Calculated properties

Formula, Space group, Functional, Result
Cs₃LiNp₃S₈, R-3m, r²SCAN+rVV10, average atomic basin volume of cesium from Bader analysis 36.9 Å³; average atomic basin volume of lithium from Bader analysis 4.2 Å³; average atomic basin volume of neptunium from Bader analysis 19.3 Å³; average atomic basin volume of sulfur from Bader analysis 33.1 Å³
Ru(0001)/α-cristobalite-type SiO₂(111), -, r²SCAN+rVV10 with HSE06 band edges, φBn 4.62 eV